Calculated properties

Ho₃Al₅O₁₂ garnet; r2SCAN meta-GGA; volume 10.7 Å³ per atom
Sc₂PTe₂ (R3̄m); r2SCAN+rVV10; wavelength of the reflectance dip 580 nm; reflectance R(λ_dip) 26 %